Computed values

According to r²SCAN+rVV10, NaLiGa2S4 in I-4 has an E$_{form}$ of -1.14 eV per atom.